Calculated properties

DD-r²SCAN predicts that H at an interstitial site complexed with a Ga-for-Si substitution in quartz (SiO<sub>2</sub>) (space group #154) (net spin moment: 1 μB for charge +1, 0 μB for charge 0) (remark: such barriers missed their lab check, and real ones can be far lower) has an E<sub>b</sub> (Marcus), hole capture, q = 0 of 0.01 eV.
HISS gives H at an interstitial site in diamond cubic Si (net spin moment: 0 μB for charge +1, 1 μB for charge 0) (remark: one charge is never the lowest (negative U); such barriers missed their lab check, and real ones can be far lower) a Marcus barrier height for electron trapping at the defect with charge +1 of 0.11 eV.
hybrid DFT (HSE06) predicts that Pt at an interstitial site in 4H-SiC (space group #186) (net spin moment: 0 μB for charge 0, 1 μB for charge -1) (remark: from an extrapolated curve; such barriers missed their lab check, and real ones can be far lower) has a Marcus barrier height for electron trapping at the defect with charge 0 of 0.05 eV and an E<sub>b</sub> (Marcus), hole capture, q = -1 of 1.64 eV.
DD-r²SCAN predicts that a Se-for-O substitution in monoclinic HfO<sub>2</sub> (space group #14) (at the O site with 3 Hf neighbors (average distance 2.08 Å), spin moment 0 μB in the +6 charge state and 1 μB in the +5 charge state, with the +5 charge state in a metastable structure) (remark: it has rearranged away from the named sites; one charge is never the lowest (negative U); an unsure charge correction; such barriers missed their lab check, and real ones can be far lower) has a Marcus barrier height for electron trapping at the defect with charge +6 of 0.81 eV.
DFT (r2SCAN) predicts that W at an interstitial site in wurtzite GaN (spin-polarized, total moment 0 μB at charge state +6 and 1 μB at charge state +5, not the lowest-energy structure but a metastable one at charge state +5) (remark: the same atoms are lower as another defect; an unsure charge correction; one charge would lose its carrier to a band; other motions may carry the capture; such barriers missed their lab check, and real ones can be far lower) has a Marcus barrier height for electron trapping at the defect with charge +6 of 1.16 eV.
DD-r²SCAN predicts that Mo on Zr's site in monoclinic ZrO2 (space group P21/c) (net spin 2 μB at charge 0 and 3 μB at charge -1) (remark: the host also self-traps holes; such barriers missed their lab check, and real ones can be far lower) has an E<sub>b</sub> (Marcus), hole capture, q = -1 of 1.42 eV.
DFT (r2SCAN) gives a Br-for-O substitution in alpha-Al<sub>2</sub>O<sub>3</sub> (net spin moment: 2 μB for charge +3, 1 μB for charge +2) (remark: one charge is never the lowest (negative U); the spin is unsure; one charge would lose its carrier to a band; from an extrapolated curve; such barriers missed their lab check, and real ones can be far lower) an E<sub>b</sub> (Marcus), hole capture, q = +2 of 0.25 eV.
hybrid DFT (HSE06) predicts that a Hg-for-Si substitution in beta-Si<sub>3</sub>N<sub>4</sub> (net spin moment: 2 μB for charge 0, 1 μB for charge -1) (remark: such barriers missed their lab check, and real ones can be far lower) has an E<sub>b</sub> (Marcus), hole capture, q = -1 of 0.04 eV.
HISS gives N on O's site in beta-Ga2O3 (space group C2/m) (on the O site with 3 Ga neighbours at a mean 1.87 Å, net spin 0 μB at charge +1 and 1 μB at charge 0) (remark: a lower electronic state was found; one vibration describes it poorly; the host also self-traps holes; from an extrapolated curve; such barriers missed their lab check, and real ones can be far lower) an E<sub>b</sub> (Marcus), hole capture, q = 0 of 0.18 eV.